First-principles data

ZrSnCl<sub>6</sub> (space group R-3), -0.8% uniaxial strain parallel to [0001]
functional: LDA
V/N: 24.9 Å^3/atom

MgScIrRh (space group F-43m)
functional: SevenNet-l3i5 (machine-learned potential)
longitudinal wave velocity of the polycrystalline aggregate: 4.510 km/s
shear sound speed (polycrystalline): 2.057 km/s
θ<sub>D</sub> from the mean sound velocity: 273.6 K

Rh3PtAl4 (space group P4/mmm)
functional: GGA-PBEsol
remark: doubtful: the cell is unstable against strain in DFT
elastic tensor component C<sub>11</sub>: 217.1 GPa
elastic tensor component C<sub>12</sub>: 251.6 GPa
elastic tensor component C<sub>13</sub>: 159.5 GPa
elastic tensor component C<sub>33</sub>: 313.5 GPa
elastic tensor component C<sub>44</sub>: 109.8 GPa

TiAl (space group Pmma)
functional: r²SCAN
shear sound speed (polycrystalline): 4.274 km/s
θ<sub>D</sub> from the mean sound velocity: 560.9 K

MgLaAu2Zn2 (space group P-3m1)
functional: vdW-DF-C09
formation enthalpy: -0.53 eV per atom

ScPdAg (space group P63/mmc)
functional: r²SCAN
density of states within about 0.2 eV of the Fermi energy: 0.625 states/eV per atom
isotropically averaged Drude plasma energy: 5.235 eV
ω<sub>p</sub> (basal plane): 5.297 eV
intraband plasma frequency ω<sub>p</sub> (E ∥ c): 5.110 eV
ρ<sub>0λ</sub> averaged over transport directions: 10.99 10⁻¹⁶ Ω m²
ab-plane ρ × λ: 10.38 10⁻¹⁶ Ω m²

half-Heusler HfPdSn (space group F-43m)
functional: HSE12s
calculated minimum direct band gap: 1.636 eV

KMg2Cd2P3 (space group R-3m)
functional: GGA-PBEsol
bulk modulus B<sub>0</sub>: 44 GPa

ZrSc<sub>2</sub>Ba<sub>3</sub>SO<sub>8</sub> (space group C2/m)
functional: r²SCAN
mass density: 5.314 g cm⁻³
mean nearest-neighbor separation: 2.245 Å
a-axis lattice constant: 10.35 Å
b: 5.950 Å
c: 7.657 Å
angle β between the conventional lattice vectors a and c: 93.56 °

Al<sub>3</sub>Cu<sub>2</sub>Ca (space group P6/mmm)
functional: GGA-PBEsol
lowest optical phonon frequency at Γ (imaginary shown as negative): 114.4 cm⁻¹
phonon-limited basal-plane resistivity at 300 K: 10.35 μΩ-cm
phonon contribution to the c-axis resistivity at 300 K: 7.474 μΩ-cm
total EPC strength λ: 0.249
electron mean free path at 300 K: 16.87 nm

SnInAu<sub>8</sub>Pd<sub>2</sub> (space group P-1)
functional: HSE
V/N: 17.7 Å^3/atom

ZrZnInAl (space group Pmmm)
functional: GGA-PBEsol
resistivity ρ at 300 K: 7.5 μΩ-cm

In$_{2}$GaAlP$_{4}$ (indium gallium aluminum phosphide) (space group No. 6)
functional: HSE
formation enthalpy: -0.45 eV per atom

Zn<sub>2</sub>CuMo (space group P4/mmm)
functional: r²SCAN
V/N: 13.5 Å^3/atom

InRb<sub>2</sub>CsBr<sub>3</sub>Cl (space group Pm), biaxial ε<sub>∥</sub> = -1.6%, (001) plane
functional: SevenNet-l3i5 (machine-learned potential)
V/N: 42.0 Å^3/atom

ZnHgSeS (space group Cc)
functional: DSH
calculated minimum direct band gap: 1.520 eV